Simulation summary

## NbNi6Be(110) (Pm-3m)
DFT-r2SCAN results
surface energy γ: 2.62 J m-2

## BeGa2GeN4 (Pmn21)
DFT-r2SCAN results
density: 5.60 g/cm^3
energy relative to competing phases: 19 meV/atom
cohesive energy Ec: 4.75 eV per atom

## Sc2Zr3S9 (R-3m)
DD-r2SCANH with spin-orbit coupling results
computed band gap: 2.06 eV

## NiAlCrO4 (Imma)
r2SCAN+U results
shear modulus μ: 86 GPa
E-modulus: 224 GPa